First-principles data

RPBE run on dititanium carbide (Ti₂C) in I4₁/amd, No. 141, N_C, sublattice concentration 1/8 finished: density of states within about 0.4 eV of the Fermi level = 0.523 states/eV per atom
PBE run on CuPt-ordered InGaAs₂, (112̄0) slab, 4.2 Å thick film finished: electron affinity = 3.5 eV
PBEsol run on HfRu2IrO8 in Immm, N substituting for O (next to 1 Hf and 2 Ru), 1 in 16 finished: lattice constant a = 6.124 Å, lattice constant b = 6.532 Å, lattice constant c = 6.606 Å, mean distance from the doped site to its 3 nearest neighbours = 1.971 Å, change in volume per atom = 0.582 %
PBE run on B2NAs in C2/m finished: shortest distance between two atoms = 1.443 Å
PBEsol run on CuGaS2 in P3m1, (11-20) surface, 5.6 Å film (remark: doubtful) finished: mean distance to the nearest neighbour = 2.224 Å, shortest distance between two atoms = 2.155 Å
PET-OMat-S (machine-learned potential) run on Si₅Ge₃Sn₂ in R3m, No. 160 finished: bulk modulus = 62 GPa
LDA run on SnGe (tin germanide) in Imm2, No. 44, (010) slab, d_slab = 7.2 Å, hydrogen termination finished: ionization potential = 4.3 eV
r2SCAN run on CoNiGeSi in Pmm2 finished: volume = 12 Å³ per atom